Simulation summary

clean RuAl(110) surface, surface Ru atom (bonded to H, 6 Al and 4 Ru, and to C and In of the adsorbate; 0.2 Å above the adsorbate-free surface's top heavy atom; one of 2 alike) beside intact adsorbed InMe3, coverage = 1.00/nm2 | r²SCAN+rVV10 (remark: at best metastable, as a reacted form is lower) | bond length d(Ru-H): 2.06 Å | smallest bond length d(Ru–Al): 2.56 Å | max. Ru-Al bond distance: 2.73 Å | shortest Ru–Ru bond length: 3.03 Å | longest Ru–Ru bond: 3.16 Å | ruthenium–carbon bond distance to the adsorbate: 2.46 Å